Calculated properties

C12H4F4Cl2O2 [P-1] by optPBE-vdW -> hole effective mass (harmonic mean over directions) 2.382 m_0